DFT results

[DFT (r2SCAN)] Mo₃Co₂Si₃ (Pm, no. 6): theoretical bandgap = 0.00 eV